DFT results

When an Ag-on-Mn substitution in MnGaGe [P4/nmm] (1 in 8) is calculated with r2SCAN meta-GGA (remark: doubtful), the net spin magnetisation per cell is 22.77 μB.
When the (001) face of LuBiO4 [P2/c] (10.8 Å film) is calculated with HISS, the computed E_gap is 3.04 eV.
We ran TM on a sheet of LiScI4 [C2/m] (1 layer) and found that its electron affinity (EA) is 4.48 eV.
When a sheet of NbMoSe3Te [Pmn2_1] (2 layers) is calculated with vdW-DF-cx, the mean density of states in a window of roughly ±0.2 eV centred on E_F is 0.831 states/eV per atom.
When a K-on-Cs substitution in Cs2ZrBr5I [I4mm] (1 in 8) is calculated with AM05 (remark: doubtful: it includes the strain energy of another functional's geometry), the substitution energy E_sub is 0.61 eV.
When a neutral H interstitial in PtAu3 [C2/m] (32-atom cell, Pt-rich) is calculated with WC (remark: doubtful: it includes the strain energy of another functional's geometry), the ΔE_f is 0.22 eV.
We ran HSE06 hybrid DFT on the (100) face of RbLiBr2 [Immm] (10.7 Å film) and found that its ionization potential (IP) is 6.67 eV.
When the (10-10) surface of KFeMo2O8 [P-3m1] (9.8 Å film) is calculated with r2SCAN meta-GGA, the surface energy γ is 1.81 J m⁻².
We ran MEAM (force field) on V4Pt [R-3m] and found that its elastic constant C44 is 63.77 GPa, its isotropic Poisson ratio (VRH) is 0.325, its polycrystalline longitudinal elastic wave velocity v_l is 5.346 km s⁻¹, its transverse elastic wave velocity in the polycrystal is 2.720 km s⁻¹ and its elastic Debye temperature θ_D is 375.6 K.
When Mo substituting for As in Cu3AsS4 [Pmn21] (1 in 4) is calculated with HSE06 hybrid DFT (remark: doubtful: it includes the strain energy of another functional's geometry), the substitution energy E_sub is -0.17 eV.
We ran MS1 on the (010) face of K5H3F2 [C2/m] (3.8 Å film) (remark: doubtful: it includes the strain energy of another functional's geometry) and found that its surface energy γ is 0.31 J m⁻².
When Mn3C2 [R-3c] is calculated with r2SCAN meta-GGA, the net spin moment is 1.36 Bohr magnetons per atom.
We ran PET-MAD-S 1.6 (machine-learned potential) on a neutral Ir-on-La antisite defect in LaIr2Ga2 [P4/nmm] (30-atom cell, from the pure elements) and found that its ΔE_f is 5.43 eV.
We ran GGA-PBEsol on SrCuO6I [P312] and found that its lowest Γ-point phonon frequency excluding acoustic modes (imaginary reported as negative) is 120.9 cm-1.
We ran HISS on a neutral C interstitial defect in Ti4Nb3N7 [C2/m] (42-atom cell) and found that its mean density of states in a window of roughly ±0.4 eV centred on E_F is 0.255 states/eV per atom.
We ran HSE06 hybrid DFT on SnPt7Al4 [Cm] (far pair) and found that its mean density of states in a window of roughly ±0.4 eV centred on E_F is 0.276 states/eV per atom.
We ran HISS on the (11-20) face of KScS2 [R-3m] (5.7 Å film) and found that its computed minimum direct band gap is 3.124 eV.
We ran OFR2 on Ca5Se4Te [I4/m] (remark: doubtful) and found that its electron effective mass is 0.40 mₑ.
When Hf10Pd5Pt [Cm] (far pair) is calculated with r2SCAN meta-GGA, the closest separation of the Pt atom pair is 5.917 Å.
When Ni substituting for Cu in CsCu4S3 [P4/mmm] (1 in 16) is calculated with r2SCAN meta-GGA, the a-axis length is 3.934 Å, the length of lattice vector c is 9.729 Å, the ⟨d_NN⟩ (dopant site, 4-fold coordination) is 2.298 Å and the relative variation of the volume per atom is -0.293 %.
When the (10-10) face of Ca3Bi2Sb [P6_3/mcm] (14.3 Å film) is calculated with r²SCAN+SOC (remark: doubtful), the workfunction is 3.60 eV.
We ran GGA-PBEsol on Sr5Ca3Ni2S12 [R32] and found that its atomic volume is 22.0 Å^3/atom.
We ran DFT-LDA on Cr2InCl6 [P-31m] and found that its mean density of states in a window of roughly ±0.2 eV centred on E_F is 0.728 states/eV per atom, its spin polarisation in the vicinity of the Fermi level is 100 % and its max. atomic spin moment m_s is 3.571 μB.
We ran MACE-MPA-0 (machine-learned potential) on a Ge-on-P substitution in Al2PBi [I-42d] (1 in 8) and found that its substitution energy E_sub is 1.32 eV.
We ran r2SCAN meta-GGA on a Rb-on-Cs substitution in CsK2Au3Sb2 [R-3m] (1 in 4) and found that its substitution energy E_sub is 0.14 eV.
When a Mg-on-Sc substitution in LaLuSc2O6 [Imm2] (1 in 6) is calculated with r²SCAN+rVV10, the substitution energy E_sub is 4.94 eV.
When MgSn2O5 [Cmc2_1] is calculated with SevenNet-l3i5+D3(BJ) (machine-learned potential), the arithmetic mean of the Voigt and Reuss shear moduli is 57.25 GPa, the Young's modulus (Voigt–Reuss–Hill average) is 150.4 GPa and the isotropic Poisson ratio (VRH) is 0.314.
We ran HSE06 hybrid DFT on a (100) film of CaAl2Se4 (about 7 Å thick (on the ordered crystal's own axes), with S for the outermost Se) and found that its computed E_gap is 4.20 eV.
When As substituting for S (next to 1 Mo and 2 W) in a sheet of WMoS2Te2 (1 in 12) is calculated with r2SCAN meta-GGA, the substitution energy E_sub is 1.81 eV.
We ran GGA-PBEsol on a neutral Bi-on-Ag antisite defect in AgCuIn2Bi2 [F222] (36-atom cell, from the pure elements) and found that its ΔE_f is 1.03 eV.
When YLuSi2 [Pm] is calculated with r²SCAN+SOC, the atomic volume is 20.8 Å^3/atom.
When the (100) face of Fe2TlS2 [I4/mmm] (7.3 Å film) is calculated with r2SCAN meta-GGA, the workfunction is 4.29 eV.